Computed values

Calculations on NaAuF4 (I4/mcm) (+1% biaxial strain in the (110) plane) with DFT-PBEsol (remark: doubtful) yield a mean electron mass of 2.51 m_e. With PET-OMAD-S (machine-learned potential), we obtain for Cu2O (dicopper oxide) (No. 166) ([1-100] axis strained uniaxially by +1.2%) a lowest optical phonon at the zone centre (negative if imaginary) of 90.63 cm⁻¹.